Computed values

tantalum niobium phosphide Ta₂Nb₃P₅ (space group R-3m, No. 166); PET-OMAD-S (machine-learned potential); volume 16.0 A^3/atom